Simulation summary

Q: What does r²SCAN+rVV10 with HSE06 band edges give for hcp Er (0001) on top of rhombohedral PrAlO3 (0001) (remark: this method failed a lab check: a barrier's change between two metals on one substrate; 4f levels left out)?
A: The barrier height ΦBn is 1.15 eV and the barrier height ΦBp is 4.30 eV.

Task: estimate the r²SCAN+rVV10 with HSE06 band edges result for an Al (100) contact to 1L-MoTe2 (remark: this method failed a lab check: a barrier's change between two contacts, against spectra).
Answer: barrier height ΦBn 0.667 eV and barrier height ΦBp 0.709 eV